DFT results

We ran B2GP-PLYP-D3(BJ)//ωB97X-D3(BJ) on the WBr4⁻ + O dissociation channel of electron attachment to an isolated WOBr4 molecule (remark: not checked against measurements) and found that its thermochemical threshold energy at 0 K is 4.04 eV.
We ran CCSD(T)//ωB97X-D3(BJ) on the reaction RuCl(CO)$_{3}$(g) + e⁻ → Ru(CO)$_{3}$⁺(g) + Cl(g) + 2e⁻ (remark: not checked against measurements) and found that its thermochemical threshold energy at 0 K is 10.96 eV.
When the gas-phase dissociative ionization e⁻ + Et2O → CH3CHOCH2CH3⁺ + H + 2 e⁻ (parent molecule: diethyl ether) is calculated with ωB97M-V//ωB97X-D3(BJ), the thermochemical threshold energy at 0 K is 10.05 eV.
We ran PBE0-D3(BJ)//ωB97X-D3(BJ) on the gas-phase ion-pair formation e⁻ + ZnH(hmds) → ZnH⁻ + hmds⁺ (rearranged) + e⁻ (hmds: bis(trimethylsilyl)amido) (remark: not checked against measurements) and found that its thermochemical threshold energy at 0 K is 8.73 eV.